Simulation summary

We ran DFT (r2SCAN) on an In atom (neighbours O at 2.04, 2.11, 2.23 and 2.25 Å; H at 1.89 Å; nearest metal In at 3.08 Å; 1.89 Å from the defect) at interstitial H (charge -1; as H on metal; nearest metals In at 1.9 Å, In at 2.0 Å, In at 2.9 Å, Zn at 3.1 Å and Zn at 3.4 Å) in amorphous In-Zn oxide (In:Zn = 5:1) (remark: such values missed their lab check, which had only other elements; a learned potential made the glass; usually not the lowest form at this charge) and found that its C_Q (e²qQ/h) of ¹¹⁵In is 281 MHz and its electric-field-gradient (EFG) asymmetry η is 0.53.

When an In atom (bonded to 5 O; 3.90 Å from the defect) at an O vacancy (charge +2; the missing O was bonded to 4 In; nearest metals In at 2.3 Å, In at 2.4 Å, In at 2.5 Å, In at 2.8 Å and In at 3.0 Å) in amorphous In-Ga oxide (In:Ga = 2:1) is calculated with HSE06 on r²SCAN geometries (remark: such values missed their lab check, which had only other elements; a learned potential made the glass), the C_Q (e²qQ/h) of ¹¹⁵In is -116 MHz.